Simulation summary

[r2SCAN shifted to the HSE06 gap] BaTaN₂ (Cmce, #64): direct absorption at 589 nm = 22 per μm
[HSE06 + SOC] MgSeO₄ (Pnma, #62), free holes: highest power factor over relaxation time (900 K) = 24 ×10¹⁰ W/(m K² s)
[DFT (r2SCAN)] YZr₄O₉ (P1, #1): rms displacement along one axis at 0 K (Y) = 0.034 Å, rms displacement along one axis at 0 K (Zr) = 0.033 Å, rms displacement along one axis at 0 K (O) = 0.054 Å
[r2SCAN + SOC] Ge₅Te₄Se (C2/m, #12), negative charge carriers (e⁻) (remark: The undoped crystal's own electrons and holes change the coefficient by 10 μV/K or more up to 10¹⁸ per cm³ at 300 K, up to 10¹⁹ at 600 K and up to 10²⁰ at 900 K, and the second set's often at heavier doping and lower temperature too. Those values, of which some even have their sign reversed, hang on the gap, and on giving electrons and holes the same relaxation time. r2SCAN usually makes a gap too narrow. HSE06 gives these bands a gap of 0.27 eV): Seebeck coefficient at 300 K (doping 1e+19 per cm³) = -240 μV/K, Seebeck coefficient at 300 K (doping 1e+21 per cm³) = -63 μV/K
[DFT (r2SCAN)] AgP₂O₆ (Cmcm, #63), at 600 kelvin: lattice thermal conductivity (a) = 1.8 W/(m K), lattice thermal conductivity (b) = 2.0 W/(m K), lattice thermal conductivity (c) = 4.7 W/(m K)
[r2SCAN+rVV10] HgCdGeSe₄ (I4̄, #82): field gradient Vzz (Hg) = 8.19 ×10²¹ V/m², field gradient's asymmetry (Hg) = 0.00, quadrupole coupling size (Hg) = 76.6 MHz, highest NQR line (Hg) = 38.3 MHz
[DFT (r2SCAN)] ZrTa(PO4)3 (R3c), at 300 K: frequency below which heat is carried in 100 nm grains (50%) = 83 cm-1, frequency below which heat is carried in 100 nm grains (90%) = 248 cm-1
[r2SCAN+rVV10] BSeF (R3m), at 600 K: four phonon percent of heat carrying phonons scattering = 36, tunnelling percent of conductivity = 2
[r2SCAN + SOC] PdCr₆S₈ (R3̄, #148): magnetic anisotropy constant = -0.30 MJ/m³, magnetic anisotropy energy = -0.084 meV per magnetic atom
[HSE06 + SOC] CsB₃H₈ (Cmcm, #63), free holes: Seebeck coefficient at 300 K (doping 1e+18 per cm³) = 771 μV/K, Seebeck coefficient at 300 K (doping 1e+19 per cm³) = 573 μV/K, Seebeck coefficient at 300 K (doping 1e+20 per cm³) = 375 μV/K, Seebeck coefficient at 300 K (doping 1e+21 per cm³) = 179 μV/K
[r2SCAN with HSE06 band edges] zinc-blende GaAs, Ca(Ga), at the defect's most favorable μ limit: formation energy with Fermi level in mid gap = 2.07 eV
[hybrid DFT (HSE06)] Ce₈TaS₁₇ (C2/m, #12): sizes of the largest moments within atomic spheres (Ce) = 0.95 μB, sizes of the largest moments within atomic spheres (S) = 0.23 μB
[hybrid DFT (HSE06)] zinc-blende BeTe, I(Te) (remark: further charges may be stable): transition level above valence band (+1/-1) = 2.61 eV, transition level below conduction band (+1/-1) = 0.09 eV
[DFT (r2SCAN)] Pd2AuZn9 (P4/mmm), 197Au Mössbauer spectrum: quadrupole splitting (Au) = 0.20 mm/s
[r2SCAN+U+rVV10] Fe(O2)F2 (P-1): mean Bader charge (Fe) = 1.60 e, mean Bader charge (O) = -0.01 e, mean Bader charge (F) = -0.79 e
[r2SCAN+U] Y₂CoFeO₆ (C2/m, #12): bulk modulus = 187 GPa
[r2SCAN+rVV10 shifted to the HSE06 gap] HgTaI₆ (C2/m, #12): refractive index at 589 nm = 2.26
[DFT (r2SCAN)] MnAl₂Se₃S (P1, #1): rms displacement at 298 K (Se, a) = 0.105 Å, rms displacement at 298 K (Se, b) = 0.107 Å, rms displacement at 298 K (Se, c) = 0.109 Å, rms displacement at 298 K (S, a) = 0.109 Å, rms displacement at 298 K (S, b) = 0.105 Å, rms displacement at 298 K (S, c) = 0.100 Å
[hybrid DFT (HSE06)] chalcopyrite MgGeAs₂(001)/tetragonal CdSnP₂(100) junction, lattice match 3 (remark: not checked against measurements): valence offset (film less substrate) = 0.20 eV
[r2SCAN+U] TlV₄O₁₀ (P1̄, #2): other spins edge below the valence band top = 1.41 eV, other spins edge above the conduction band bottom = 0.12 eV
[DFT (r2SCAN)] La3Pt2AuIn3 (P-62m), 197Au Mössbauer spectrum: quadrupole splitting (Au) = 0.77 mm/s, field gradient Vzz (Au) = 7.22 ×10²¹ V/m², field gradient's asymmetry (Au) = 0.00
[G0W0@r2SCAN] jeppeite (K2Ti6O13) (C2/m), on the r2SCAN structure: theoretical least direct gap = 4.62 eV [expt.: band gap 3.5 eV (powder)]
[r2SCAN+U shifted to the HSE06 gap] CdCoTeO6 (P-31c): onset of direct absorption at 1 per μm = 2.80 eV, theoretical onset above band gap = 0.08 eV, onset of direct absorption at 10 per μm = 3.11 eV, direct absorption at 589 nm = 0.00 per μm, efficiency of an ideal solar cell 0.5 μm thick by direct absorption = 7.1 %
[r2SCAN shifted to the HSE06 gap] TlIrTeO₆ (Imma, #74): direct absorption at 589 nm = 36 per μm, efficiency of an ideal solar cell 0.5 μm thick by direct absorption = 27.9 %
[DD-RSH-CAM] pyrochlore La2Hf2O7 (Fd-3m), Nb on Hf's site: transition level below conduction band (-2/-3) = 1.28 eV
[DFT (r2SCAN)] Sc₃IrGa₂AlGe₂ (Amm2, #38): field gradient Vzz (Ir) = -5.84 ×10²¹ V/m², field gradient's asymmetry (Ir) = 0.13, quadrupole coupling size (Ir) = 115 MHz, highest NQR line (Ir) = 57.7 MHz
[r2SCAN shifted to the HSE06 gap] NaLi₆IrO₆ (C2/m, #12): refractive index at 589 nm = 1.37, direct absorption at 589 nm = 6.3 per μm
[HSE06 + SOC] Al₀.₇₅Ga₀.₂₅N/In₀.₂₅Al₀.₇₅N heterojunction on a (0001) GaN substrate (remark: this method failed a lab check: barrier for holes): hole barrier from the first layer into the second = -0.101 eV
[hybrid DFT (HSE06)] α-Al₂O₃, Cl(O)-Hf(Al) (remark: the host may rearrange around Cl_O–Hf_Al(-2)): net spin moment (charge -2) = 0 μB
[r2SCAN + SOC] PdPt4Ag (P4/mmm): magnetic anisotropy constant = -0.22 MJ/m³, magnetic anisotropy energy = -0.043 meV per magnetic atom, spin magnetisation = 0.08 T
[r2SCAN+U] Li4Fe3Sb(PO4)4 (P1): net moment = 0.11 μB per atom
[r2SCAN with HSE06 band edges] double perovskite Ba₂YSbO₆, V(Sb): unpaired electrons (charge +3) = 2, unpaired electrons (charge +2) = 1, unpaired electrons (charge +1) = 2, unpaired electrons (charge 0) = 1, unpaired electrons (charge -1) = 0.00